Computed values

hydroxylated monoclinic HfO2(-111), with 2.3 terminal OH and 2.3 bridging OH per nm², surface Hf atom (bonded to 6 O, and to N of the adsorbate; 1.8 Å below the adsorbate-free surface's top heavy atom) beside intact adsorbed benzotriazole, coverage 0.76 per nm² by HSE06 ΔSCF on r2SCAN+rVV10 geometries (remark: its lab check passed, but had no case like this; its calibration, in a metal, may not carry over; less sure for a transition metal in a compound) → Hf 4f7/2 binding energy (referenced to the vacuum level of the adsorbate-free surface, calibrated to one measured line) 21.43 eV
CH3CH(CH2)NCHCHNCH(CH3)CH3* dissociation to CH3CH(CH3)NCHCHNC(CH2)CH3* + H* on Ni-terminated δ-Ni2Si(100) (cell axes ordered b < a < c) by harmonic transition-state theory on rev-vdW-DF2 (remark: this method missed its lab check on barriers) → 200 °C forward rate constant, log10(k/s⁻¹) 6.7, 300 °C forward rate constant, log10(k/s⁻¹) 7.7, 400 °C forward rate constant, log10(k/s⁻¹) 8.4, log10 of the reverse rate constant in s⁻¹ at 300 °C, per site at unit coverages 3.8